- Y3Co7Ni2 (space group R-3m): DFT-PBEsol enthalpy of formation -0.2 eV/atom